Calculated properties

Formula & Space group & Method & Result & experiment \\
\hline
Sr$_{2}$Ir$_{3}$Pt & R-3m, #166 & DFT-r2SCAN & density 13.65 g/cm³; cohesive energy 5.58 eV/atom; states at Fermi level 0.505 per eV per atom & - \\
sodium stannite (Na$_{2}$SnO$_{2}$) & Pbcn, #60 & r2SCAN+rVV10 & density 4.07 g/cm³; energy above competing phases 20 meV/atom; cohesive energy 3.91 eV/atom & - \\
Sc$_{2}$TlC & P6$_{3}$/mmc, #194 & DFT-r2SCAN & density 6.82 g/cm³; cohesive energy 5.08 eV/atom; states at Fermi level 0.237 per eV per atom & - \\
NaCuH$_{3}$ & Pm-3m, #221 & DFT-r2SCAN & density 3.59 g/cm³; energy above competing phases 54 meV/atom; cohesive energy 2.48 eV/atom; states at Fermi level 0.11 per eV per atom & - \\
Sc2MgRe & P4/mmm & DFT-r2SCAN & density 6.04 g/cm³; energy above competing phases 70 meV/atom; cohesive energy 4.42 eV/atom; states at Fermi level 0.87 per eV per atom & - \\
RbCa$_{4}$P$_{3}$ & R-3m, #166 & r2SCAN+rVV10 & density 2.27 g/cm³; energy above competing phases 118 meV/atom; cohesive energy 3.62 eV/atom & - \\
Ba3La2Ge3 & P63/mcm & DFT-PBE & density 5.34 g/cm³; energy above competing phases 123 meV/atom; cohesive energy 3.69 eV/atom; states at Fermi level 0.37 per eV per atom & - \\
TlTiOF$_{3}$ & Pmm2, #25 & DFT-r2SCAN & density 5.67 g/cm³; cohesive energy 5.06 eV/atom & - \\
BaAlSiH & P3m1 & r2SCAN+rVV10 & density 3.83 g/cm³; cohesive energy 3.84 eV/atom & - \\
BaFeCoAs$_{2}$ & I-4m2, #119 & DFT-r2SCAN & density 6.43 g/cm³; energy above competing phases 47 meV/atom; cohesive energy 4.08 eV/atom; states at Fermi level 0.39 per eV per atom & - \\
Li$_{2}$SnAs$_{2}$ & I-42d, #122 & DFT-r2SCAN & density 4.06 g/cm³; energy above competing phases -6 meV/atom; cohesive energy 2.93 eV/atom & - \\
Ca$_{4}$Ga$_{2}$As$_{2}$S$_{3}$ & P-3m1, #164 & DFT-r2SCAN & density 3.55 g/cm³; energy above competing phases 15 meV/atom; cohesive energy 4.28 eV/atom & - \\
SrCo$_{2}$Ge$_{2}$O$_{7}$ & Cmcm, #63 & DFT-r2SCAN & density 4.44 g/cm³; energy above competing phases 38 meV/atom; cohesive energy 5.11 eV/atom & - \\
Ni$_{11}$P$_{4}$ & P1, #1 & DFT-r2SCAN & density 7.54 g/cm³; cohesive energy 4.62 eV/atom; states at Fermi level 0.467 per eV per atom & - \\
calcium monophosphide (CaP) & Fm-3m, #225 & DFT-PBE & density 2.36 g/cm³; energy above competing phases 421 meV/atom; cohesive energy 3.39 eV/atom; states at Fermi level 1.52 per eV per atom & - \\
SmNb17O44 & I-4 & DFT-r2SCAN & density 4.71 g/cm³; energy above competing phases 16 meV/atom & - \\
CeRuSn & C2/m, #12 & DFT-r2SCAN & density 8.71 g/cm³; energy above competing phases -143 meV/atom; cohesive energy 5.21 eV/atom; states at Fermi level 0.60 per eV per atom & - \\
LiMg$_{2}$Ni$_{2}$Sb$_{2}$ & I-42d, #122 & DFT-r2SCAN & density 5.96 g/cm³; energy above competing phases 44 meV/atom; cohesive energy 3.22 eV/atom; states at Fermi level 0.26 per eV per atom & - \\
CaYNiH5 & I4mm & DFT-r2SCAN & density 4.04 g/cm³; energy above competing phases 36 meV/atom; cohesive energy 3.40 eV/atom; states at Fermi level 0.10 per eV per atom & - \\
Li$_{3}$TlCl$_{6}$ & C2, #5 & r2SCAN+rVV10 & density 3.43 g/cm³; energy above competing phases 21 meV/atom; cohesive energy 3.14 eV/atom & - \\
tetragonal PtRb$_{2}$Cl$_{4}$F$_{2}$ & #139 & r2SCAN+rVV10 & density 4.20 g/cm³; energy above competing phases 43 meV/atom; cohesive energy 3.45 eV/atom & - \\
LiSrFe$_{4}$P$_{4}$ & P4/mmm, #123 & DFT-r2SCAN & density 4.89 g/cm³; energy above competing phases 58 meV/atom; cohesive energy 4.16 eV/atom; states at Fermi level 0.37 per eV per atom & - \\
Ga$_{5}$Te$_{6}$Cl$_{3}$ & Pm, #6 & r2SCAN+rVV10 & density 4.11 g/cm³; cohesive energy 3.09 eV/atom & - \\
ScRh$_{3}$O$_{6}$ & C2/m, #12 & DFT-r2SCAN & density 6.54 g/cm³; cohesive energy 5.29 eV/atom & - \\
L12 PdAu$_{3}$ & - & DFT-r2SCAN & density 17.21 g/cm³; energy above competing phases 7 meV/atom; cohesive energy 3.68 eV/atom; states at Fermi level 0.32 per eV per atom & - \\
KTlCl$_{2}$ & Fm-3m, #225 & r2SCAN+rVV10 & density 4.87 g/cm³; energy above competing phases 22 meV/atom; cohesive energy 3.20 eV/atom & - \\
monoclinic palladium diselenide & - & r2SCAN+rVV10 & density 7.16 g/cm³; cohesive energy 3.61 eV/atom; states at Fermi level 0.043 per eV per atom & PdSe2 (distorted pyrite-type orthorhombic, Pbca): density = 6.77 g/cm³ \\
CaAuIn2 & Cmcm & DFT-r2SCAN & density 8.19 g/cm³; energy above competing phases -21 meV/atom; cohesive energy 3.21 eV/atom; states at Fermi level 0.27 per eV per atom & - \\
NbOI2 & Pmn21 & r2SCAN+D4 & density 5.44 g/cm³; energy above competing phases -38 meV/atom & - \\
CsKCdPb & P2$_{1}$/m, #11 & DFT-r2SCAN & density 4.73 g/cm³; energy above competing phases 4 meV/atom; cohesive energy 1.63 eV/atom & - \\
Nb$_{4}$Te$_{2}$O$_{13}$(TeO$_{3}$) & P2$_{1}$, #4 & r2SCAN+D4 & density 5.28 g/cm³ & - \\
SrCu$_{2}$O$_{3}$ & Pmmm, #47 & rev-vdW-DF2 & density 5.52 g/cm³; energy above competing phases 37 meV/atom; states at Fermi level 0.22 per eV per atom & - \\